Calculated properties

fluorinated wurtzite ZnO(10-10) (F coverage 11.9 nm⁻²), C atom (in CH3; bonded to 3 H, and to Zn of the surface) of reacted GaMe3 (split into C2H6Ga (on F and O) and CH3 (on Zn)), coverage 0.75 × 10¹⁴ cm⁻² / PBEsol ΔSCF on r2SCAN+rVV10 geometries (remark: not checked against measurements; the surface is metastable, as it has a lower form; other products may be lower) / C 1s XPS chemical shift vs. gas-phase Ga(CH3)3 (C bonded to 3 H and Ga): 0.26 eV
α-cristobalite SiO2(101) with 4.9 Q³ silanols/nm², C atom (in C7H9MgO3; bonded to 2 H and 2 C) of the adsorbed product of the step O-Mg(EtCp)* + O3 → O-Mg(EtCpO3)* (earlier: Mg(EtCp)2 binds at O-H and loses EtCp as EtCpH), coverage 0.61 × 10¹⁴ cm⁻² / HSE06 ΔSCF on r2SCAN+rVV10 geometries (remark: not checked against measurements; the product may have lower forms) / core-level C 1s binding-energy shift (relative to C bonded to 2 H and 2 C in gaseous Mg(EtCp)2): -0.76 eV
fluorinated monoclinic HfO2(001), with 7.6 bridging F per nm², C atom (in C6H15O3Si; bonded to 2 H, O and C; one of 3 alike) of reacted Si(OEt)4 (split into C6H15O3Si (on Hf and O) and C2H5O (on Hf)), coverage 0.95 per nm² / PBEsol ΔSCF on r2SCAN+rVV10 geometries (remark: not checked against measurements; one of several forms of this termination; the surface is metastable, as it has a lower form; other products may be lower) / ΔE_B(C 1s) relative to gas-phase tetraethyl orthosilicate (C bonded to 2 H, O and C): 0.12 eV
bare Mo(110), C atom (in C6H6N; bonded to H and 2 C, and to Mo of the surface; C-C 1.43 to 1.45 Å, C-surface Mo 2.39 Å) of the adsorbed product of the step aniline → NHPh* + H* (aniline dissociates at a bond to H), coverage 0.89 per nm² / PBEsol ΔSCF on r2SCAN+rVV10 geometries (remark: not checked against measurements; the product may have lower forms) / core-level C 1s binding-energy shift (relative to C bonded to H and 2 C in gaseous aniline, C-C 1.39 to 1.40 Å, after adding the adsorbate-free surface's work function): -0.59 eV
TiN(100) (clean surface), C atom (in C3H8N; bonded to 2 H, N and C) of the adsorbed product of the step Zr(NEtMe)4 → Zr(NEtMe)3* + NEtMe*, coverage 0.86 × 10¹⁴ cm⁻² / RPBE ΔSCF on r2SCAN+rVV10 geometries (remark: not checked against measurements; the product may have lower forms; the hole is probably overscreened in this small cell) / core-level C 1s binding-energy shift (relative to C bonded to 2 H, N and C in gaseous Zr(NEtMe)4, after adding the adsorbate-free surface's work function): -1.75 eV
SiO2 on the polar faces of 4H-SiC, C atom (bonded to 4 Si at 1.87 to 2.01 Å; 2.9 Å from the defect's centre; 1.5 Å into the 4H-SiC from the interface at the Si face (0001) of 4H-SiC) at a C vacancy (charge 0; 3.8 Å into the 4H-SiC from the interface at the Si face (0001) of 4H-SiC) in a stack / PBEsol ΔSCF on HSE06 geometries (remark: atoms' shifts narrowly missed their lab check; one small model of the interface) / XPS binding-energy shift of C 1s from the same atom's defect-free value: 0.13 eV / C 1s core-level shift in the initial-state approximation, with respect to the same atom in the absence of the defect: 0.34 eV / ΔE_B^final(C 1s), screening term only, vs. the same atom without the defect: -0.21 eV
hydroxylated (001) face of anatase-phase TiO2 bearing 4.7 terminal OH groups per square nanometer, C atom (bonded to 2 N, and to Ti of the surface) of intact adsorbed 1,3-dimethylimidazol-2-ylidene, coverage 0.78 × 10¹⁴ cm⁻² / HSE06 ΔSCF on r2SCAN+rVV10 geometries (remark: not checked against measurements; the real surface's full reconstruction is left out; at best metastable, as a reacted form is lower) / ΔBE of C 1s vs. 2-fold N-coordinated C in gas-phase IMe carbene: 1.03 eV
bare silicon (111) in the adatom and rest-atom (2×2) reconstruction, C atom (bonded to O and 2 C, and to Si of the surface) of intact adsorbed acetylacetone (enol), coverage 0.65 × 10¹⁴ cm⁻² / r2SCAN ΔSCF on r2SCAN+rVV10 geometries (remark: not checked against measurements; the real surface's full reconstruction is left out; at best metastable, as a reacted form is lower) / C 1s core-level shift relative to C bonded to O and 2 C in gas-phase Hacac (heavy-atom neighbors at 1.25, 1.43 and 1.50 Å): -2.25 eV / initial-state part of the C 1s shift (relative to C bonded to O and 2 C in gaseous Hacac, 1.25, 1.43 and 1.50 Å from its heavy neighbours): 0.13 eV / final-state (screening) part of the C 1s shift (relative to C bonded to O and 2 C in gaseous Hacac, 1.25, 1.43 and 1.50 Å from its heavy neighbours): -2.38 eV
bare amorphous InGaZnO4 substrate, C atom (bonded to H, 2 C and Co; one of 5 alike) of intact adsorbed CoCp(CO)2, coverage 0.86 × 10¹⁴ cm⁻² / r2SCAN ΔSCF on r2SCAN+rVV10 geometries (remark: not checked against measurements; one small patch, and a learned potential made the glass; a bond of the surface opens) / core-level C 1s binding-energy shift (relative to C bonded to H, 2 C and Co in gaseous CoCp(CO)2): -0.03 eV / initial-state part of the C 1s shift (relative to C bonded to H, 2 C and Co in gaseous CoCp(CO)2): 1.04 eV
clean m-ZrO2(-111), C atom (in C4H12HfN2; bonded to 3 H and N; one of 4 alike) of the adsorbed product of the step Hf(NMe2)3* → Hf(NMe2)2* + NMe2* (earlier: Hf(NMe2)4 dissociates at its bond to NMe2), coverage 0.75 × 10¹⁴ cm⁻² / r2SCAN ΔSCF on r2SCAN+rVV10 geometries (remark: not checked against measurements; the product may have lower forms) / C 1s core-level shift (CLS) vs. C bonded to 3 H and N in gas-phase TDMAH, averaged over 8 such atoms: -0.05 eV / initial-state part of the C 1s shift relative to C bonded to 3 H and N in gaseous Hf(NMe2)4, a mean over 8 such atoms: 1.18 eV / final-state (screening) contribution to the C 1s core-level shift relative to C bonded to 3 H and N in gaseous Hf(NMe2)4, a mean over 8 such atoms: -1.23 eV
AlN(0001) surface with 3/4 of the topmost Al atoms terminated by NH2 and the remaining 1/4 by NH3, C atom (in C5HF6O2, which has no bond to the surface; bonded to O and 2 C; one of 2 alike) of reacted hexafluoroacetylacetone (enol) (split into C5HF6O2 (with no bond to the surface) and H (on N)), coverage 1.00 × 10¹⁴ cm⁻² / PBEsol ΔSCF on r2SCAN+rVV10 geometries (remark: not checked against measurements; the slab has an unscreened polarization field; other products may be lower) / core-level C 1s binding-energy shift (relative to C bonded to O and 2 C in gaseous Hhfac, a mean over 2 such atoms): -3.47 eV
Ru(0001), with a quarter layer of O in hcp hollows (2×2), C atom (bonded to 2 H, N and C; C-N 1.40 Å, C-C 1.52 Å; one of 3 alike) of intact adsorbed Hf(NEt2)4, coverage 0.57 per nm² / PBEsol ΔSCF on r2SCAN+rVV10 geometries (remark: not checked against measurements) / core-level C 1s binding-energy shift (relative to C bonded to 2 H, N and C in gaseous Hf(NEt2)4, a mean over 8 such atoms, after adding the adsorbate-free surface's work function): -0.25 eV
hexagonal La2O3 with a bare (0001) surface, C atom (in C3H9Si; bonded to 3 H and Si; one of 3 alike) of reacted SiHMe3 (split into C3H9Si (on O) and H (on La)), coverage 0.83 × 10¹⁴ cm⁻² / r2SCAN ΔSCF on r2SCAN+rVV10 geometries (remark: not checked against measurements; other products may be lower; a little less sure, as it converged slowly) / core-level C 1s binding-energy shift (relative to C bonded to 3 H and Si in gaseous SiHMe3): -1.00 eV / final-state (screening) part of the C 1s shift (relative to C bonded to 3 H and Si in gaseous SiHMe3): -1.19 eV
OH-covered β-Ga2O3(010) (terminal hydroxyl density 5.8 nm⁻², bridging hydroxyl density 5.8 nm⁻²), C atom (in C4H10Ga; bonded to 2 H, C and Ga; C-C 1.53 Å, C-Ga 1.99 Å) of the adsorbed product of the step O-H* + GaEt3 → O-GaEt2* + C2H6, coverage 0.73 × 10¹⁴ cm⁻² / HSE06 ΔSCF on r2SCAN+rVV10 geometries (remark: not checked against measurements; the product may have lower forms) / carbon 1s core-level binding energy shift relative to C with 2 H, C and Ga neighbours in gaseous triethylgallium: -0.44 eV